Calculated properties

- gaseous Co(O2CH), name: (formato)cobalt: G0W0@ωB97X-D3(BJ)//ωB97X-D3(BJ) (remark: not checked against measurements) BE of occupied level 1 (levels counted from the highest, degeneracies grouped) 7.6 eV, BE of occupied level 2 (levels counted from the highest, degeneracies grouped) 7.9 eV, BE of occupied level 3 (levels counted from the highest, degeneracies grouped) 8.2 eV, BE of occupied level 4 (levels counted from the highest, degeneracies grouped) 9.1 eV, BE of occupied level 5 (levels counted from the highest, degeneracies grouped) 9.4 eV, BE of occupied level 6 (levels counted from the highest, degeneracies grouped) 9.7 eV
- gaseous SiMe3(OtBu), name: (tert-butoxy)trimethylsilane: G0W0@ωB97X-D3(BJ)//ωB97X-D3(BJ) BE of occupied level 1 (levels counted from the highest, degeneracies grouped) 9.9 eV, BE of occupied level 2 (levels counted from the highest, degeneracies grouped) 10.3 eV, BE of occupied level 3 (levels counted from the highest, degeneracies grouped) 11.2 eV, BE of occupied level 4 (levels counted from the highest, degeneracies grouped) 12.7 eV, BE of occupied level 5 (levels counted from the highest, degeneracies grouped) 13.0 eV, BE of occupied level 6 (levels counted from the highest, degeneracies grouped) 13.2 eV
- gaseous Cu(PMe3), name: (trimethylphosphine)copper: G0W0@ωB97X-D3(BJ)//ωB97X-D3(BJ) (remark: not checked against measurements) BE of occupied level 1 (levels counted from the highest, degeneracies grouped) 5.1 eV, BE of occupied level 2 (levels counted from the highest, degeneracies grouped) 8.0 eV, BE of occupied level 3 (levels counted from the highest, degeneracies grouped) 8.3 eV, BE of occupied level 4 (levels counted from the highest, degeneracies grouped) 8.6 eV, BE of occupied level 5 (levels counted from the highest, degeneracies grouped) 8.8 eV, BE of occupied level 6 (levels counted from the highest, degeneracies grouped) 10.6 eV
- gaseous GaH2(OtBu), name: (tert-butoxo)dihydridogallium: G0W0@ωB97X-D3(BJ)//ωB97X-D3(BJ) BE of occupied level 1 (levels counted from the highest, degeneracies grouped) 10.1 eV
- gaseous IrMe(CO)3, name: tricarbonyl(methyl)iridium: G0W0@ωB97X-D3(BJ)//ωB97X-D3(BJ) (remark: not checked against measurements) BE of occupied level 1 (levels counted from the highest, degeneracies grouped) 8.4 eV, BE of occupied level 2 (levels counted from the highest, degeneracies grouped) 9.0 eV, BE of occupied level 3 (levels counted from the highest, degeneracies grouped) 9.7 eV, BE of occupied level 4 (levels counted from the highest, degeneracies grouped) 10.1 eV, BE of occupied level 5 (levels counted from the highest, degeneracies grouped) 10.4 eV, BE of occupied level 6 (levels counted from the highest, degeneracies grouped) 13.4 eV
- gaseous AlH2(SMe), name: dihydrido(methanethiolato)aluminium: G0W0@ωB97X-D3(BJ)//ωB97X-D3(BJ) BE of occupied level 1 (levels counted from the highest, degeneracies grouped) 9.6 eV
- gaseous Si(NMe2)3(OEt), name: tris(dimethylamino)(ethoxy)silane: G0W0@ωB97X-D3(BJ)//ωB97X-D3(BJ) BE of occupied level 1 (levels counted from the highest, degeneracies grouped) 8.1 eV, BE of occupied level 2 (levels counted from the highest, degeneracies grouped) 8.7 eV, BE of occupied level 3 (levels counted from the highest, degeneracies grouped) 10.5 eV, BE of occupied level 4 (levels counted from the highest, degeneracies grouped) 11.1 eV, BE of occupied level 5 (levels counted from the highest, degeneracies grouped) 12.2 eV, BE of occupied level 6 (levels counted from the highest, degeneracies grouped) 12.9 eV
- gaseous BF2I, name: difluoroiodoborane: G0W0@ωB97X-D3(BJ)//ωB97X-D3(BJ) BE of occupied level 1 (levels counted from the highest, degeneracies grouped) 10.6 eV, BE of occupied level 2 (levels counted from the highest, degeneracies grouped) 10.8 eV, BE of occupied level 3 (levels counted from the highest, degeneracies grouped) 13.1 eV, BE of occupied level 4 (levels counted from the highest, degeneracies grouped) 16.4 eV, BE of occupied level 5 (levels counted from the highest, degeneracies grouped) 18.0 eV, BE of occupied level 6 (levels counted from the highest, degeneracies grouped) 19.4 eV
- gaseous MoF2(OH), name: difluoro(hydroxo)molybdenum: G0W0@ωB97X-D3(BJ)//ωB97X-D3(BJ) (remark: not checked against measurements) BE of occupied level 1 (levels counted from the highest, degeneracies grouped) 9.3 eV, BE of occupied level 2 (levels counted from the highest, degeneracies grouped) 9.4 eV, BE of occupied level 3 (levels counted from the highest, degeneracies grouped) 9.7 eV, BE of occupied level 4 (levels counted from the highest, degeneracies grouped) 12.9 eV, BE of occupied level 5 (levels counted from the highest, degeneracies grouped) 13.2 eV, BE of occupied level 6 (levels counted from the highest, degeneracies grouped) 13.7 eV
- gaseous SiF(OSiH3), name: fluoro(siloxo)silicon: G0W0@ωB97X-D3(BJ)//ωB97X-D3(BJ) BE of occupied level 1 (levels counted from the highest, degeneracies grouped) 10.4 eV, BE of occupied level 2 (levels counted from the highest, degeneracies grouped) 12.3 eV, BE of occupied level 3 (levels counted from the highest, degeneracies grouped) 14.1 eV, BE of occupied level 4 (levels counted from the highest, degeneracies grouped) 14.4 eV, BE of occupied level 5 (levels counted from the highest, degeneracies grouped) 15.9 eV, BE of occupied level 6 (levels counted from the highest, degeneracies grouped) 15.9 eV
- gaseous MnI(CO), name: carbonyliodomanganese: G0W0@ωB97X-D3(BJ)//ωB97X-D3(BJ) (remark: not checked against measurements) BE of occupied level 1 (levels counted from the highest, degeneracies grouped) 7.4 eV, BE of occupied level 2 (levels counted from the highest, degeneracies grouped) 9.2 eV, BE of occupied level 3 (levels counted from the highest, degeneracies grouped) 9.3 eV, BE of occupied level 4 (levels counted from the highest, degeneracies grouped) 9.5 eV, BE of occupied level 5 (levels counted from the highest, degeneracies grouped) 9.5 eV, BE of occupied level 6 (levels counted from the highest, degeneracies grouped) 10.2 eV
- gaseous RhBr, name: rhodium monobromide: G0W0@ωB97X-D3(BJ)//ωB97X-D3(BJ) (remark: not checked against measurements) BE of occupied level 1 (levels counted from the highest, degeneracies grouped) 8.8 eV, BE of occupied level 2 (levels counted from the highest, degeneracies grouped) 9.1 eV, BE of occupied level 3 (levels counted from the highest, degeneracies grouped) 9.6 eV, BE of occupied level 4 (levels counted from the highest, degeneracies grouped) 9.9 eV, BE of occupied level 5 (levels counted from the highest, degeneracies grouped) 10.7 eV, BE of occupied level 6 (levels counted from the highest, degeneracies grouped) 10.9 eV
- gaseous Co(CO)2(NO)(SMe2), name: dicarbonyl(dimethyl sulfide)(nitrosyl)cobalt: G0W0@ωB97X-D3(BJ)//ωB97X-D3(BJ) (remark: not checked against measurements; spin-contaminated) BE of occupied level 1 (levels counted from the highest, degeneracies grouped) 7.6 eV, BE of occupied level 2 (levels counted from the highest, degeneracies grouped) 7.7 eV, BE of occupied level 3 (levels counted from the highest, degeneracies grouped) 8.3 eV, BE of occupied level 4 (levels counted from the highest, degeneracies grouped) 8.3 eV, BE of occupied level 5 (levels counted from the highest, degeneracies grouped) 8.5 eV, BE of occupied level 6 (levels counted from the highest, degeneracies grouped) 8.6 eV
- gaseous ReO(NH2), name: amidooxorhenium: G0W0@ωB97X-D3(BJ)//ωB97X-D3(BJ) (remark: not checked against measurements) BE of occupied level 1 (levels counted from the highest, degeneracies grouped) 7.5 eV, BE of occupied level 2 (levels counted from the highest, degeneracies grouped) 8.6 eV, BE of occupied level 3 (levels counted from the highest, degeneracies grouped) 8.9 eV, BE of occupied level 4 (levels counted from the highest, degeneracies grouped) 9.2 eV, BE of occupied level 5 (levels counted from the highest, degeneracies grouped) 11.2 eV, BE of occupied level 6 (levels counted from the highest, degeneracies grouped) 11.7 eV
- gaseous Mg(OiPr)2, name: diisopropoxomagnesium: G0W0@ωB97X-D3(BJ)//ωB97X-D3(BJ) BE of occupied level 1 (levels counted from the highest, degeneracies grouped) 9.7 eV
- gaseous GaCl(NMe2), name: chloro(dimethylamido)gallium: G0W0@ωB97X-D3(BJ)//ωB97X-D3(BJ) (remark: not checked against measurements) BE of occupied level 1 (levels counted from the highest, degeneracies grouped) 8.6 eV, BE of occupied level 2 (levels counted from the highest, degeneracies grouped) 8.8 eV, BE of occupied level 3 (levels counted from the highest, degeneracies grouped) 11.5 eV, BE of occupied level 4 (levels counted from the highest, degeneracies grouped) 11.6 eV, BE of occupied level 5 (levels counted from the highest, degeneracies grouped) 11.8 eV, BE of occupied level 6 (levels counted from the highest, degeneracies grouped) 12.3 eV